| compound | space group | case | theory | remark | result |
|---|---|---|---|---|---|
| hexagonal Au1 Mg3(0001) slab | P6_3/mmc, hexagonal | 17.1 Å slab | AM05 | - | density of states within about 0.2 eV of the Fermi energy 0.344 states/eV per atom |
| In4NSb3 | P-4m2 | Cd substituting for In (next to 2 N), 12.5% Cd | revPBE | - | density of states within about 0.4 eV of the Fermi energy 0.261 states/eV per atom |
| trigonal Ba2 O1 S1(11-20) slab | P3m1, trigonal | 9.2 Å slab | PBE | - | theoretical Eg^dir 2.144 eV |
| LaSc3 | Pm-3m | - | MACE-MPA-0 (machine-learned potential) | - | formation energy per atom 0.08 eV per atom |
| CdZnS2 | P3m1 | (11-20) surface, 5.9 Å film | PBEsol | - | ionisation energy 6.12 eV |
| tetragonal Bi2 O1 S2 | P4/nmm, tetragonal | ultrathin sheet, 2-layer stack | r2SCAN | - | ionisation energy 5.12 eV |
| orthorhombic ordered InP0.25As0.75 | Pmm2, orthorhombic | neutral In interstitial (In_i), supercell size: 32 atoms, reference: pure elements | PET-MAD-S 1.6 (machine-learned potential) | - | ΔEf 2.24 eV |
| monoclinic Ge1 Si2 | C2/m, monoclinic | - | PBEsol | - | mean atomic volume 21.0 Å³ per atom |
| Hf2 S1 Se4 Te1 Zr1 | - | ultrathin sheet | PBE | - | avg. NN distance rNN 2.661 angstrom; distance between the outermost atomic planes 3.417 angstrom; lattice parameter along the a axis 3.793 angstrom; cell length b 19.70 angstrom; avg. distance from S to its 3 NNs 2.559 angstrom; avg. distance from Se to its 3 NNs 2.690 angstrom |
| cubic beryllium telluride (BeTe) | F-43m, cubic | (110) face, 9.9 Å slab | LAK | - | ionisation energy 5.41 eV |
| Bi1 S6 Sb3 | - | ultrathin sheet | PBE+D3(BJ) | doubtful | ionisation energy 5.64 eV |
| cubic lithium hydride (LiH) | Fm-3m, cubic | (110) face, 8.5 Å slab | r2SCAN | - | CBM depth below vacuum 0.83 eV |